First-principles data

Q: What does r2SCAN+D3(BJ) give for In6Ga2Te5SeS2 (Cm) (remark: doubtful: it includes the strain energy of another functional's geometry)?
A: The mixing energy relative to In3GaSe3S and In3GaTe3S in the R3m structure is 15.15 meV atom⁻¹.